Simulation summary

Compound & Case & Theory & Remark & Result \\
\hline
organosilica glass (SiCOH) with Si:CH3 = 3:2 (model composition Si$_{27}$C$_{18}$O$_{45}$H$_{54}$) & reaction Si-CH3 + HF → Si-F + CH4 of one molecule with one Si-CH3 bond, one bond selected for low E$_{TS}$, r = 1.83 Å, θ(Si–C–X) = 110°/111°/113°, nearest neighbors of attacked Si: 3 O and 1 C, of leaving C: 3 H and 1 Si & r2SCAN+rVV10 & barely checked against measurements; the glass is a bond-switching model; probably about 0.2 eV too low, to judge by coupled cluster on molecules & ΔE‡ (relative to the separated gas molecule and glass) 1.24 eV; barrier height from the molecule's lowest-energy configuration adjacent to the bond 1.71 eV \\
amorphous InGaZnO4 (cooled at 3 K/ps) & In atom (bonded to 5 O; 3.74 Å from the defect) at an O vacancy holding one H (charge +1; as H on metal; the missing O was bonded to 1 Ga and 3 Zn; nearest metals Ga at 1.8 Å, Zn at 1.9 Å, Zn at 2.9 Å, Zn at 3.1 Å and Ga at 3.3 Å) & r2SCAN & such values missed their lab check, which had only other elements; a learned potential made the glass; includes a lasting rearrangement of the glass & quadrupole coupling constant C_Q of ¹¹⁵In 232 MHz; EFG asymmetry parameter η 0.77 \\
bare Rh(111) & C atom (in C8H10O2Ru; bonded to O and Ru, and to Rh of the surface; one of 2 alike) of the adsorbed product of the step Ru(dmbd)(CO)3 → Ru(dmbd)(CO)2* + CO* (dmbd = 2,3-dimethylbutadiene), coverage 1.01 per nm² & PBEsol ΔSCF on r2SCAN+rVV10 geometries & not checked against measurements; the product may have lower forms & chemical shift ΔE$_b$ of the C 1s photoelectron line, aligned to vacuum by adding the pre-adsorption work function and referred to C attached to O and Ru in gas-phase Ru(dmbd)(CO)$_3$ -2.09 eV \\
pristine W(110) & recoil ejection of W from the surface, single trajectory, 11.18 eV recoil of the topmost W atom along the outward surface normal, 10 W–W bonds to the substrate, cell area 0.85 nm², T = 0 K & r2SCAN molecular dynamics & - & normal translational energy E$_n$ of W at time 15.94 fs 10.00 eV; normal translational energy E$_n$ of W at time 33.28 fs 8.29 eV; normal translational energy E$_n$ of W at time 49.12 fs 6.75 eV; normal translational energy E$_n$ of W at time 70.85 fs 4.85 eV; normal translational energy E$_n$ of W at time 96.8 fs 3.26 eV; normal translational energy E$_n$ of W at time 123.11 fs 2.20 eV \\
pristine C54-TiSi$_2$(001) & tricarbonyl(trimethylenemethane)ruthenium adsorbed on a full inhibitor layer of butylphosphonic acid (bound by BuPO3H2 → PC4H10O3* + H*; 3.8 per nm²), less one molecule per cell,, at a gas pressure of 10 Pa, in a 1.57 nm² simulation cell & transition-state theory on optB88-vdW//r2SCAN+rVV10 & not checked against measurements; the slab has a lower form; with estimated vibrations & base-10 logarithm of the equilibrium fractional coverage of the intact adsorbate at 250 °C, without reactions -5.8 \\
amorphous TiO$_2$ surface with an OH density of 4.1 nm⁻² & reaction O-[C6H11]* + HfCl4 → O-HfCl3* + [C6H11]Cl at a full inhibitor layer of 3-hexyne (bound by hexyne + H* → C6H11*; 2.7 per nm²), at a gas pressure of 10 Pa, in a 1.46 nm² simulation cell & transition-state theory on rev-vdW-DF2//r2SCAN+rVV10 & not checked against measurements; an unconfirmed saddle; one patch of a glass that a learned potential made; with estimated vibrations & common logarithm of the net per-site reaction rate in s⁻¹ at 150 °C, competition from other reactions ignored -10.9; common logarithm of the net per-site reaction rate in s⁻¹ at 250 °C, competition from other reactions ignored -6.3; common logarithm of the net per-site reaction rate in s⁻¹ at 350 °C, competition from other reactions ignored -4.2 \\
solid Ru(cod)(acac)2 & 4 formula units per primitive cell of the P21/c molecular crystal & r2SCAN+rVV10//rev-vdW-DF2 & the same calculation in rev-vdW-DF2 missed its lab check on differences between like compounds & magnitude of the static lattice energy (vibrations neglected) 135.8 kJ mol⁻¹; ΔH$_{sub}$(298 K) estimated as ΔE$_{static}$ − 2RT 130.8 kJ mol⁻¹ \\
amorphous Si$_3$N$_4$ film surface with NH$_2$ and NH site densities of 4.3 and 4.3 nm⁻², respectively & bis(ethylbenzene)molybdenum adsorbed on a full inhibitor layer of butanal (bound by butanal → C4H8O*; 0.9 per nm²), at a gas pressure of 10 Pa, in a 1.16 nm² simulation cell & transition-state theory on optB88-vdW//r2SCAN+rVV10 & not checked against measurements; crowded by its periodic images; one patch of a glass that a learned potential made; the slab has a lower form; with estimated vibrations & base-10 logarithm of the equilibrium fractional coverage of the intact adsorbate at 250 °C, without reactions -2.2 \\
previously bare (111) facet of bixbyite-phase Y$_2$O$_3$ on which O atoms at an areal density of 3.1 nm⁻² have each been replaced with 2 Cl & removal of one surface atom as YCl3(g), 1.94 nm² surface cell & rev-vdW-DF2//r2SCAN+rVV10 & not checked against measurements; a rebuilt layer, which a real surface needn't reach; an upper bound & lowest removal energy found among the sites, with any ligands supplied by the surface 6.86 eV \\
H transfer from CH$_3$CH$_2$OH* to hfac* to form Hhfac* and CH$_3$CH$_2$O* on the Cu(111) surface & Hhfac: hexafluoroacetylacetone (enol), hfac: hexafluoroacetylacetonate & harmonic transition-state theory on optB88-vdW//rev-vdW-DF2 & the same calculation in rev-vdW-DF2 missed its lab check on barriers; a lower minimum lies just before the saddle & 200 °C forward rate constant per site at unit coverages, log10(k/s⁻¹) 8.6; 300 °C forward rate constant per site at unit coverages, log10(k/s⁻¹) 9.0; 400 °C forward rate constant per site at unit coverages, log10(k/s⁻¹) 9.3 \\
surface reaction HCN* → CH* + N* on the Si-terminated MnP-type RhSi(011) surface (axes b < a < c) & - & optB88-vdW//rev-vdW-DF2 & the same calculation in rev-vdW-DF2 missed its lab check & E$_a$ from the adsorbed reactant 2.26 eV; energy of the activated complex relative to the reactant in the gas phase 1.26 eV \\
the reaction cyclo[CH2CH2CH2CHCHCH]* → chd* + H* on Al-terminated RuAl(100) & chd: 1,3-cyclohexadiene & rev-vdW-DF2 & not checked against measurements & reaction energy relative to isolated adsorbed species, without coadsorbate interactions 0.11 eV \\